formula & symmetry & theory & density [g/cm³] & states at Fermi level [per eV per atom] \\
\hline
Cd₁₇K₂ & R3̄m & PBEsol & 7.48 & 0.35 \\